Simulation summary

We ran DFT-PBEsol on SnGe2O6 (#5) and found that its electron effective mass is 0.38 m0.
We ran PBE+D3(BJ) on Sb8S6TeSe5 (#6) and found that its electron effective mass is 0.29 m0.
When WMoTe4 (#12) is calculated with PBE+D3(BJ) (remark: doubtful), the electron effective mass is 0.42 m0.
When Cs4SnGeICl11 (#8) is calculated with DFT-r2SCAN, the electron effective mass is 0.60 m0.
We ran PBE+D3(BJ) on magnesium metagermanate (#8) (remark: doubtful: the gap is so narrow that the bands may be inverted) and found that its electron effective mass is 0.23 m0.
We ran DFT-r2SCAN on BST 50/50 (#107) and found that its electron effective mass is 0.67 m0.
When Ag8S3O (#216) is calculated with DFT (LDA), the electron effective mass is 0.39 m0.
When SnPS3 (#148) is calculated with DFT (LDA) (remark: doubtful: differences from other cells or methods may come from unequal k-meshes, smearings or other settings), the electron effective mass is 0.38 m0.
When Y2Sc4InGaN8 (#42) is calculated with DFT (LDA), the electron effective mass is 0.26 m0.
When Mo2SSe2Te (P21/m) is calculated with r²SCAN+D3(BJ), the electron effective mass is 0.67 m0.
When zinc monoselenide is calculated with mBJ, the electron effective mass is 0.19 m0. As measured, it has an electron mass of 0.14 m_e (zincblende).
When La2HfZrO7 (#74) is calculated with DFT-r2SCAN (remark: doubtful), the electron effective mass is 2.20 m0.